Simulation summary

| formula | system | theory | remark | shortest O_ads–Ga_surf bond distance [Å] | min. d(H···N), H-bond with the adsorbed molecule's O-H as the donor [Å] | maximum change in O–H bond length upon adsorption [Å] | maximum change in C–O bond length upon adsorption [Å] |
|---|---|---|---|---|---|---|---|
| iPrOH adsorbed on bare GaN(10-10) | coverage 1.01 per nm², intact | r2SCAN+rVV10 | at best metastable, as a reacted form is lower in r2SCAN+rVV10 | 1.99 | 1.53 | 0.114 | 0.023 |